DFT results

r²SCAN run on alpha-quartz silicon(IV) oxide, As–vacancy complex (As_Si–V_O), defect charge of -1 finished: net Bader charge of one oxygen atom located 2.0 Å from the centre of the defect = -1.42 e, net Bader charge of one silicon atom located 2.1 Å from the centre of the defect = 2.18 e, net Bader charge of one oxygen atom located 2.1 Å from the centre of the defect = -1.42 e, net Bader charge of one oxygen atom located 2.6 Å from the centre of the defect = -1.49 e, net Bader charge of one oxygen atom located 2.9 Å from the centre of the defect = -1.62 e, net Bader charge of one oxygen atom located 3.2 Å from the centre of the defect = -1.63 e
r²SCAN run on α-aluminum(III) oxide in R-3c, No. 167, Au substitutional on Al, charge -2, atom: O with 3 Al at 1.78 to 1.86 Å, 1 Au at 2.09 Å and 1 O at 2.30 Å, 2.1 Å from the defect finished: O Bader charge q (ground state) = -1.54 e, shift in the QTAIM atomic charge of O from its value in the defect-free crystal = 0.13 e